Calculated properties

AuGa contact on AlN(0001) / r2SCAN with HSE06 band edges (remark: this method failed its lab check) / electron barrier 2.55 eV / hole barrier 3.06 eV